clean Si(111)-2×2 with adatoms, band of the antisymmetric B-H stretch of BH2 bonded to Si (one mode per cell) at the reacting site after the step BH3(g) → BH2* + H* (at an adatom and the nearest rest atom (bare Si and bare Si)), 1.5 nm² cell by rev-vdW-DF2 (remark: not checked against measurements; the product may have lower forms) → infrared intensity per cell for polarization perpendicular to the surface 0.0 km/mol
NH2-functionalized (101) face of α-cristobalite SiO2 (4.9 groups/nm²), band of the antisymmetric N-H stretch of NH2 bonded to Si (4 modes per cell) at the reacting site after the step N-H* + HfCl4 → N-HfCl3* + HCl, 1.6 nm² cell by rev-vdW-DF2 (remark: not checked against measurements; one of several forms of this termination; the product may have lower forms) → infrared intensity per cell for polarization perpendicular to the surface 13 km/mol
clean (0001) surface of the β polymorph of Si3N4, band of the antisymmetric C-H stretch of CH3 bonded to N (the higher in wavenumber of 2 such; 4 modes per cell) at the reacting site after the step Hf(NEtMe)4 → Hf(NEtMe)3* + NEtMe*, 1.5 nm² cell by PBEsol (remark: not checked against measurements; the product may have lower forms; rough, from few k-points) → infrared band strength per cell, summed over the two in-plane axes 130 km/mol